Calculations on SrAg₂GaGe (Imm2, #44) with HSE06 yield a formation energy of -0.3 eV/atom.

With r2SCAN, we obtain for Nb₄CN₃ (Pm, #6) a formation energy of -0.9 eV/atom.